formula	symmetry	case	functional	remark	surface energy γ [J/m^2]
orthorhombic NbW	#38	(010) slab, 9.6 Å thick	DFT (r2SCAN)	-	3.4
monoclinic ordered Ga₀.₄Al₀.₆P	#5	(100) slab, 4.3 Å thick	PBEsol+D3(BJ)	doubtful: it includes the strain energy of another functional's geometry	1.5
rhombohedral NaLuSe₂	#166	(11-20) slab, 6.0 Å thick	DFT (r2SCAN)	-	0.9
orthorhombic Ca₂MgO₃	#71	(010) slab, 11.6 Å thick	DFT (PBEsol)	-	0.7
BiGaO3	R-3	(11-20) surface, 7.8 Å film	DFT (PBEsol)	-	0.6
monoclinic TaNb₆Mo₂	#12	(100) slab, 4.9 Å thick	r²SCAN+SOC	doubtful: it includes the strain energy of another functional's geometry	2.8
tetragonal BaZnBiSb	#139	(100) slab, 11.3 Å thick	DFT (r2SCAN)	-	0.6
tetragonal NbMoCr₂C₂	#99	(110) slab, 8.6 Å thick	DFT (r2SCAN)	-	1.8
tetragonal Rh₂ZnIn₅	#84	(001) slab, 3.6 Å thick	PET-OMAD-S (machine-learned potential)	-	1.3
monoclinic LiSbS	#11	(100) slab, 8.8 Å thick	hybrid DFT (HSE06)	doubtful: it includes the strain energy of another functional's geometry	0.2
tetragonal Nb₅S₄	#87	(101) slab, 12.5 Å thick	DFT (PBEsol)	-	1.7
tetrataenite (FeNi)	-	(110) slab, 10.5 Å thick	MACE-MPA-0 (machine-learned potential)	-	2.6
orthorhombic Sc₄CP₂	#55	(010) slab, 10.3 Å thick	DFT (PBEsol)	-	1.8
orthorhombic NbRh	#51	(001) slab, 14.4 Å thick	DFT (r2SCAN)	-	2.4
orthorhombic NaLi₂AsO₄	#31	(110) slab, 8.4 Å thick	hybrid DFT (HSE06)	-	0.4
GeSiC	I41md	(110) surface, 5.9 Å film	DFT (PBEsol)	-	1.8
MAX-phase Nb₂GaC	-	(11-20) slab, 6.2 Å thick	hybrid DFT (HSE06)	doubtful: it includes the strain energy of another functional's geometry	2.6
tetragonal WFe₂Ni	#119	(100) slab, 3.6 Å thick	PBEsol+SOC	doubtful: it includes the strain energy of another functional's geometry	3.3
rhombohedral BaNiGe₂	#166	(11-20) slab, 14.2 Å thick	DFT (PBEsol)	-	0.8
monoclinic Ca₂AlBiO₆	#14	(010) slab, 5.6 Å thick	DFT (r2SCAN)	-	1.2
monoclinic Y₃Cu₄Si₂	#12	(001) slab, 7.7 Å thick	hybrid DFT (HSE06)	doubtful: it includes the strain energy of another functional's geometry	1.2
GaAlBi2	R3m	(11-20) surface, 6.7 Å film	DFT (PBEsol)	-	0.4
tetragonal Nb₈Ni	#139	(100) slab, 4.8 Å thick	DFT (r2SCAN)	-	2.6
orthorhombic Co₅PdNi₆	#65	(010) slab, 5.2 Å thick	PET-OMat-S (machine-learned potential)	-	2.6